First-principles data

formula	symmetry	method	result
Sc6AtO12	R-3, no. 148	r²SCAN	field gradient Vzz (Sc) -4.00 ×10²¹ V/m²; field gradient's asymmetry (Sc) 0.66; quadrupole coupling size (Sc) 21.3 MHz; highest NQR line (Sc) 4.35 MHz; field gradient Vzz (At) -3.92 ×10²¹ V/m²; field gradient's asymmetry (At) 0.00
RaMn2Am2O7	I4/mmm	r2SCAN+U	sizes of spin moments (with spin-orbit coupling, Mn) 3.47 μB; sizes of spin moments (with spin-orbit coupling, Am) 5.18 μB
Zr3GaCN	P-3m1	r²SCAN	electrons per atom (filled shells, C 2p) 3.3; band centre from the Fermi level (filled shells, C 2p) -3.02 eV; electrons per atom (filled shells, N 2p) 4.1; band centre from the Fermi level (filled shells, N 2p) -5.17 eV
potassium manganese selenide KMn5Se8	C2/m, no. 12	r²SCAN	resistivity times mean free path along worst axis 64.9 ×10⁻¹⁶ Ω m²; spin polarisation of current 100 %
yttrium titanium oxide YTiO3	Cc, no. 9	r2SCAN+U	electron mass (along b) 1.8 m_e; electron mass (along a) 1.9 m_e
PdCm4O7	P-1, no. 2	r²SCAN	formation energy -3.03 eV per atom
rubidium silver barium iodide Rb2Ag2BaI6	C2/m, no. 12	r2SCAN+rVV10	electrons per atom (filled shells, I 5p) 5.7; band centre from the valence band top (filled shells, I 5p) -1.47 eV
poitevinite (CuSO4·H2O)	-	r²SCAN	electron mass (at 4° from a) 25 m_e
K3Si(NO3)F6	P63/mmc	r²SCAN	bulk over shear modulus 1.85; longitudinal sound speed 4.03 km/s; transverse sound speed 2.26 km/s; mean sound speed 2.51 km/s; Debye temperature 312 K; minimum lattice thermal conductivity 0.83 W/(m K)
barium nickel osmium oxide Ba2NiOsO6	P-3m1, no. 164	r2SCAN+U	colour CIELAB (L*) 54; colour CIELAB (a*) 0.00; colour CIELAB (b*) -7; colour CIELAB (C*) 7
La4Al3O10	I4/mmm	r²SCAN	absorption of a small sphere in water (400 to 700 nm) 5.6 μm²/μm³; absorption of a small sphere in water (700 to 1350 nm) 6.7 μm²/μm³
lanthanum tin chloride La2SnCl2	P-3m1, no. 164	r2SCAN+rVV10	electron density of states mass 1.2 m_e; effective density of conduction states at 300 K 3.2e+19 per cm³; distance to the next conduction band 1.10 eV; hole mass 1.0 m_e; hole density of states mass 3.5 m_e; effective density of valence states at 300 K 1.6e+20 per cm³
La5Ni5Zn2 intermetallic	C2/m, no. 12	r²SCAN	mean Bader basin volume (La) 23.6 Å³; mean Bader basin volume (Ni) 21.0 Å³; mean Bader basin volume (Zn) 19.1 Å³
LiSn2SbTe4	P2/m, no. 10	r2SCAN+rVV10	colour CIELAB (L*) 84; colour CIELAB (a*) 0.00; colour CIELAB (b*) 6; colour CIELAB (C*) 6
rubidium molybdenum telluride RbMo3Te3	P6_3/m, no. 176	r2SCAN+rVV10	reflectance (450 nm) 42 %; reflectance (550 nm) 40 %; reflectance (633 nm) 37 %; reflectance (650 nm) 37 %
strontium hafnium molybdenum oxide Sr2HfMoO6	P2_1/c, no. 14	r2SCAN+U	mean Bader basin volume (Sr) 16.1 Å³; mean Bader basin volume (Hf) 9.7 Å³; mean Bader basin volume (Mo) 10.3 Å³; mean Bader basin volume (O) 13.4 Å³
Pd2Bi	Cmcm	r²SCAN	reflectance (450 nm) 58 %; reflectance (550 nm) 63 %; reflectance (633 nm) 60 %; reflectance (650 nm) 60 %
Ta2Sb2S7	Imm2, no. 44	r2SCAN+rVV10	bulk modulus 25 GPa
copper iron iridium oxide CuFeIrO6	C2/c, no. 15	r2SCAN+U	formation energy -0.88 eV per atom
Sr7Sn3O2	Cmmm	r²SCAN	interband ε2 (3 eV) 8.8; interband ε2 (5 eV) 5.0
ScMgCu2Ga2 intermetallic	P-3m1, no. 164	r²SCAN	permittivity at 633 nm (ε1) -3.8; permittivity at 633 nm (ε2) 15
trinickel diborate (Ni3(BO3)2)	Pnnm, no. 58	r2SCAN+U	elastic constant (C44) 59.0 GPa; elastic constant (C55) 88.3 GPa; elastic constant (C66) 81.8 GPa
Ca4SiN4	P2_1/c, no. 14	r2SCAN shifted to the HSE06 gap	refractive index at long wavelengths 2.23; electronic permittivity 4.99; refractive index at 589 nm 2.37; birefringence at long wavelengths 0.068; birefringence at 589 nm 0.101; onset of direct absorption at 1 per μm 2.84 eV
lutetium tungsten oxide LuWO4	P2/c, no. 13	r2SCAN+U	elastic constant (C46) 3.7 GPa
lead actinium cobalt oxide PbAc2CoO6	P2_1/c, no. 14	r2SCAN+U	volume 14.4 Å³ per atom
barium strontium silicide BaSrSi	F-43m, no. 216	r2SCAN + SOC	valence spin splitting 0.00 meV; conduction spin splitting 0.00 meV
C2HAgN4O2	P2_1/c, no. 14	r2SCAN+rVV10	hole mass (along b) 4.9 m_e; hole mass (at 2° from c) 5.4 m_e; hole mass (at 2° from the normal to the bc plane) 30 m_e
BaSr3Ni intermetallic	I4mm, no. 107	r2SCAN+rVV10	resistivity times mean free path along worst axis 62.0 ×10⁻¹⁶ Ω m²
La6Ir3Ga	P21/m	r²SCAN	resistivity times mean free path along worst axis 65.9 ×10⁻¹⁶ Ω m²
Dy3Ni6Si2	Im-3m	r²SCAN	states at the Fermi level per eV per atom of its element (Dy 5d) 0.18; states at the Fermi level per eV per atom of its element (Ni 3d) 0.26; states at the Fermi level per eV per atom of its element (Si 3p) 0.25
U2O2Cl4F	Cmmm, no. 65	r2SCAN+U	nearest neighbours (U–O) 2.06 Å; nearest neighbours (U–F) 2.32 Å; nearest neighbours (U–Cl) 2.71 Å
barium strontium gallium oxide BaSrGa4O8	P-31m, no. 162	r2SCAN + SOC	valence spin splitting 0.00 meV; valence spin splitting coefficient α 0.00 eV Å; conduction spin splitting 0.00 meV; conduction spin splitting coefficient α 0.00 eV Å